DFT results

Within PET-OMat-S (machine-learned potential), Rh₃Ni (Pmmm) is found to have a G_H of 117.9 GPa, an E_Hill of 302.4 GPa, a VRH Poisson's ratio of 0.283, a polycrystalline P-wave velocity of 5.829 km s⁻¹, a transverse wave speed c_T in a polycrystalline solid of 3.208 km s⁻¹ and a θ_D from elastic constants of 449.1 K.